Calculated properties

At the r²SCAN level, ordered InP0.5Sb0.5 [P3m1] shows an E_form of -0.24 eV/atom.
According to GGA-PBE, CsTiOSe [Pmm2] has an E_form of -1.53 eV/atom.
According to r²SCAN, ordered MnGa0.6Al0.4 [C2/m] (spins ferromagnetic) (remark: doubtful: it includes the strain energy of another functional's geometry) has an E_form of -0.26 eV/atom.
At the r²SCAN level, Sc4GaN5 [C2/m] (remark: doubtful: it includes the strain energy of another functional's geometry) shows an E_form of -1.77 eV/atom.
According to PET-OMAD-S (machine-learned potential), SnGeSi14 [P-42m] has an E_form of 0.04 eV/atom.
According to DFT-LDA, TaSbSe5 [I4mm] (remark: doubtful: it includes the strain energy of another functional's geometry) has an E_form of 0.15 eV/atom.
According to GGA-PBE, Ni2In-type Cu2In (remark: doubtful: it includes the strain energy of another functional's geometry) has an E_form of 0.13 eV/atom. Measurements on it find a formation enthalpy of -0.0829 eV/atom (η).
At the MACE-MPA-0 (machine-learned potential) level, NbZr2GeO8 [P-4m2] shows an E_form of -2.74 eV/atom.